First-principles data

At the HSE06 level, the Cu2CdSiS2Te2(1 1 0) surface (#42) (14.4 Å thick film) shows an electron affinity of 3.93 eV. According to HSE06, a (11-20) slab of magnesium lead sulfide (Mg2PbS3) (#164) (7.6 Å thick film) has an electron affinity of 2.95 eV. According to N12, the (110) surface of CsPdBr3 (C2/c) (12.7 Å film) has an electron affinity of 3.89 eV. At the SCAN+rVV10 level, a two-dimensional crystal of HfSn3S5Se3 (#6) (2L) (remark: doubtful) shows an electron affinity of 5.71 eV. At the PBEsol level, the (010) surface of Cu2ZnSiO4 (C2/m) (5.6 Å film) shows an electron affinity of 3.89 eV. At the r2SCAN level, the Ge2Te3(11-20) surface (#166) (8.1 Å thick film) (remark: doubtful: this method may have relaxed the cell to another structure than the given one) shows an electron affinity of 4.38 eV. According to PBEsol, the (11-20) surface of LaPtSbO6 (P312) (10.5 Å film) has an electron affinity of 5.25 eV. According to PBEsol+D3(BJ), the K2NiF4-type Ca2SiO4(1 0 0) surface (7.1 Å thick film) has an electron affinity of 1.43 eV. According to WC, the In2Ga3AsSb4(1 0 0) surface (#44) (4.4 Å thick film) has an electron affinity of 3.79 eV. According to HSEsol, a sheet of SnGeBi4Te8 (P2/m) (2 layers) has an electron affinity of 4.29 eV. At the r2SCAN level, iron at the copper position in a sheet of copper chromium sulfide (Cu2CrS4) (1-in-8 replacement) (remark: doubtful) shows an electron affinity of 5.29 eV. Experiment gives Cs2O (R-3m) an electron affinity of 0.6 eV (n-type). According to LDA, the (11-20) surface of anti-CdCl2-type Cs2O (R-3m) (10.3 Å film) has an electron affinity of 1.84 eV.